Simulation summary

[r2SCAN] Sc6MnNi in R3m, #160: magnetic moment per atom = 0.00 μB per atom
[r2SCAN] Na2NiCoO4 in P2/m, #10 (remark: the magnetic order is undecided): magnetic moment per atom = 0.12 μB per atom
[r2SCAN] AlB2O4(OH) in P21/c, #14: magnetic moment per atom = 0.00 μB per atom
[r2SCAN] MgAl2B28 in P1, #1: magnetic moment per atom = 0.00 μB per atom
[r²SCAN+rVV10] NaScGe2S6 in C2/c, #15: magnetic moment per atom = 0.00 μB per atom
[r2SCAN] Mn2NiGa in Fm-3m, #225: magnetic moment per atom = 2.07 μB per atom
[r2SCAN] MnNb15O11 in P4/mmm: magnetic moment per atom = 0.00 μB per atom
[r2SCAN] manganese in P4132, #213: magnetic moment per atom = 0.00 μB per atom